Calculated properties

Compound, System, Theory, Remark, Result
Cr(acac)3 on clean Cu(111), "intact molecule, surface coverage 0.67 nm^-2", r2SCAN+rVV10, "partly dissociated, with a bond stretched by over 18%", deformation energy of the surface 0.16 eV; deformation energy of the adsorbate 2.49 eV; interaction energy of the deformed adsorbate and surface -3.82 eV; nonlocal dispersion term of the adsorption energy -1.42 eV
"SiF₄ on clean NiSi(010) (Pnma setting, b the shortest axis)", "intact molecule, surface coverage 0.89 nm^-2", r2SCAN+rVV10, "the thin slab distorts; the surface is metastable, as it has a lower form; at best metastable, as a reacted form is lower in r2SCAN+rVV10", deformation energy of the surface 0.00 eV; deformation energy of the adsorbate 0.00 eV; interaction energy of the deformed adsorbate and surface -0.28 eV; nonlocal dispersion term of the adsorption energy -0.18 eV; zero-point energy change on adsorption 0.01 eV; highest harmonic wavenumber of the adsorbate 1021 cm-1
adsorbed NF₃ on amorphous HfO₂ at an OH coverage of 6.7 groups per nm², "intact molecule, surface coverage 0.84 nm^-2", r2SCAN+rVV10, "one small patch, and a learned potential made the glass", deformation energy of the surface 0.01 eV; deformation energy of the adsorbate 0.01 eV; interaction energy of the deformed adsorbate and surface -0.52 eV; nonlocal dispersion term of the adsorption energy -0.26 eV; zero-point energy change on adsorption 0.03 eV; highest harmonic wavenumber of the adsorbate 1056 cm-1
octamethylcyclotetrasiloxane adsorbed on α-cristobalite SiO2(101) with 4.9 single silanols per nm², "intact molecule, surface coverage 0.61 nm^-2", r2SCAN+rVV10, -, deformation energy of the surface 0.17 eV; deformation energy of the adsorbate 0.17 eV; interaction energy of the deformed adsorbate and surface -1.42 eV; nonlocal dispersion term of the adsorption energy -0.63 eV
atomic Cl adsorbed on bare anatase TiO2(001), θ = 0.78 nm⁻², r2SCAN+rVV10, the real surface's reconstruction is left out; a bond of the surface opens, deformation energy of the surface 2.98 eV; interaction energy of the deformed adsorbate and surface -4.75 eV; nonlocal dispersion term of the adsorption energy -0.01 eV; zero-point energy change on adsorption 0.03 eV; highest harmonic wavenumber of the adsorbate 354 cm-1
H₂S/H-diamond(111) adsorption system (one H per top C atom), "intact molecule, surface coverage 1.14 nm^-2", r2SCAN+rVV10, -, deformation energy of the surface 0.00 eV; deformation energy of the adsorbate 0.00 eV; interaction energy of the deformed adsorbate and surface -0.15 eV; nonlocal dispersion term of the adsorption energy -0.11 eV; zero-point energy change on adsorption 0.02 eV; highest harmonic wavenumber of the adsorbate 2698 cm-1
"Si(nPr)(OMe)3 adsorbed on amorphous Si2N2O with 1.7 NH2, 3.4 OH and 3.4 NH per nm²", "coverage 0.85 per nm², intact", r2SCAN+rVV10, "one small patch, and a learned potential made the glass; the surface is metastable, as it has a lower form", deformation energy of the surface 0.20 eV; deformation energy of the adsorbate 0.10 eV; interaction energy of the deformed adsorbate and surface -1.19 eV; nonlocal dispersion term of the adsorption energy -0.49 eV
SiCl₄ precursor or reactant on an unpassivated monoclinic WO₃(001) surface, "intact molecule, surface coverage 0.92 nm^-2", r2SCAN+rVV10, -, deformation energy of the surface 0.04 eV; deformation energy of the adsorbate 0.02 eV; interaction energy of the deformed adsorbate and surface -0.61 eV; nonlocal dispersion term of the adsorption energy -0.39 eV; zero-point energy change on adsorption 0.02 eV; highest harmonic wavenumber of the adsorbate 623 cm-1
TiCl₄ on unpassivated InAs(110), "intact molecule, surface coverage 0.64 nm^-2", r2SCAN+rVV10, -, deformation energy of the surface 0.66 eV; deformation energy of the adsorbate 2.83 eV; interaction energy of the deformed adsorbate and surface -4.53 eV; nonlocal dispersion term of the adsorption energy -0.44 eV; zero-point energy change on adsorption 0.00 eV; highest harmonic wavenumber of the adsorbate 409 cm-1
atomic Cl adsorbed on the clean NiO(100) surface, θ = 0.73 nm⁻², r2SCAN+rVV10, no Hubbard U, deformation energy of the surface 0.70 eV; interaction energy of the deformed adsorbate and surface -3.03 eV; nonlocal dispersion term of the adsorption energy -0.14 eV; zero-point energy change on adsorption 0.02 eV; highest harmonic wavenumber of the adsorbate 315 cm-1
"SiMe2(NMe2)2 adsorbed on Co(0001), with a full layer of H in fcc hollows", "intact molecule, surface coverage 1.19 nm^-2", r2SCAN+rVV10, "at best metastable, as a reacted form is lower in r2SCAN+rVV10", deformation energy of the surface 0.00 eV; deformation energy of the adsorbate 0.07 eV; interaction energy of the deformed adsorbate and surface -0.70 eV; nonlocal dispersion term of the adsorption energy -0.56 eV
Si₂Cl₆ adsorbed at the bare TiN(111) surface terminated by Ti atoms, "intact molecule, surface coverage 1.08 nm^-2", r2SCAN+rVV10, "the slab's magnetism is unchecked; the slab's magnetism is probably much exaggerated; at best metastable, as a reacted form is lower in r2SCAN+rVV10", deformation energy of the surface 0.04 eV; deformation energy of the adsorbate 0.05 eV; interaction energy of the deformed adsorbate and surface -0.98 eV; nonlocal dispersion term of the adsorption energy -0.54 eV